Simulation summary

| crystal | case | theory | remark | initial-state Zn 1s binding-energy shift (relative to its element's mean in the defect-free film) [eV] | initial-state Zn 1s binding-energy shift (relative to the same atom without the defect) [eV] |
|---|---|---|---|---|---|
| amorphous Ga-Zn oxide (Ga:Zn = 5:1) | Zn atom (bonded to 4 O; 3.97 Å from the defect) at an O vacancy (charge 0; the missing O was bonded to 3 Ga; nearest metals Ga at 1.5 Å, Ga at 1.6 Å, Ga at 2.1 Å, Ga at 3.6 Å and Ga at 3.7 Å) | r2SCAN | not checked against measurements; a learned potential made the glass; with the core hole its sign may differ | 0.09 | 0.28 |
| amorphous In-Zn oxide (In:Zn = 1:3) | Zn atom (bonded to 4 O and 1 H; to 4 O without the defect; 1.83 Å from the defect) at interstitial H (charge -1; as H on metal; nearest metals Zn at 1.5 Å, Zn at 1.8 Å, Zn at 2.1 Å, Zn at 2.7 Å and Zn at 3.1 Å) | r2SCAN | not checked against measurements; a learned potential made the glass; usually not the lowest form at this charge; without the cell's charged background, about 0.2 eV higher per unit of positive charge; with the core hole its sign may differ | 0.15 | -0.06 |
| non-crystalline Ga-Zn oxide of metal composition Ga:Zn = 1:5 | Zn atom (bonded to 4 O; 3.59 Å from the defect) at an O vacancy holding one H (charge +1; as H on metal; the missing O was bonded to 1 Ga and 2 Zn; nearest metals Ga at 1.7 Å, Zn at 1.9 Å, Zn at 2.1 Å, Ga at 3.2 Å and Zn at 3.2 Å) | r2SCAN | not checked against measurements; a learned potential made the glass; without the cell's charged background, about 0.2 eV higher per unit of positive charge; with the core hole its sign may differ | 0.25 | 0.10 |
| amorphous In-Ga-Zn oxide (In:Ga:Zn = 2:1:3) | Zn atom (neighbours O at 1.98, 2.04, 2.05 and 2.07 Å; nearest metal Ga at 2.86 Å; 2.27 Å from the defect) at an O vacancy (charge +2; the missing O was bonded to 1 In, 1 Ga and 2 Zn; nearest metals Zn at 2.1 Å, Zn at 2.3 Å, In at 2.4 Å, Ga at 2.4 Å and Zn at 3.3 Å) | r2SCAN | not checked against measurements; a learned potential made the glass; without the cell's charged background, about 0.2 eV higher per unit of positive charge; with the core hole its sign may differ | 0.71 | 0.99 |
| In-Ga-Zn oxide (amorphous, 3:2:1 metal atomic ratio) | Zn atom (bonded to 4 O; 3.29 Å from the defect) at an O vacancy holding one H (charge +1; as H on metal; the missing O was bonded to 1 In, 2 Ga and 1 Zn; nearest metals Ga at 1.8 Å, In at 2.0 Å, Ga at 2.6 Å, Zn at 3.1 Å and Ga at 3.2 Å) | r2SCAN | not checked against measurements; a learned potential made the glass; without the cell's charged background, about 0.2 eV higher per unit of positive charge; with the core hole its sign may differ | 0.13 | -0.08 |
| amorphous In-Ga-Zn oxide (In:Ga:Zn = 3:1:1) | Zn atom (bonded to 5 O; to 4 O without the defect; 3.52 Å from the defect) at an O vacancy (charge +2; the missing O was bonded to 3 In; nearest metals In at 2.4 Å, In at 2.5 Å, In at 3.0 Å, Zn at 3.1 Å and In at 3.2 Å) | r2SCAN | not checked against measurements; a learned potential made the glass; without the cell's charged background, about 0.2 eV higher per unit of positive charge; with the core hole its sign may differ | -0.03 | -0.03 |
| In-Ga-Zn oxide (amorphous, 1:3:6 metal atomic ratio) | Zn atom (bonded to 4 O; 2.43 Å from the defect) at an O vacancy (charge +2; the missing O was bonded to 1 Ga and 2 Zn; nearest metals Zn at 2.3 Å, Zn at 2.4 Å, Zn at 2.9 Å, Ga at 3.0 Å and Ga at 3.1 Å) | r2SCAN | not checked against measurements; a learned potential made the glass; includes a lasting rearrangement of the glass; without the cell's charged background, about 0.2 eV higher per unit of positive charge; with the core hole its sign may differ | 0.57 | 0.12 |
| low-density amorphous InGaZnO₄ (5.53 g/cm³) | Zn atom (bonded to 2 O; to 3 O without the defect; 1.39 Å from the defect) at an O vacancy with one H 3.2 Å away (charge -1; as H on metal; the missing O was bonded to 3 In and 1 Ga; the metals nearest to the vacant site are Zn at 1.4 Å, In at 1.8 Å, In at 2.3 Å, Ga at 3.0 Å and Ga at 3.5 Å) | r2SCAN | not checked against measurements; a learned potential made the glass; metals trap two of the electrons, and in HSE06 such forms are almost never as stable as charge +1; includes a lasting rearrangement of the glass; without the cell's charged background, about 0.2 eV higher per unit of positive charge; with the core hole its sign may differ | 1.10 | 0.45 |